Simulation summary

RhZr2B5 in R-3m by r²SCAN → mean atomic volume 10.3 Å3/atom
AlLa3Sb5 in P6_3/mcm by r²SCAN+rVV10 → mean atomic volume 28.0 Å3/atom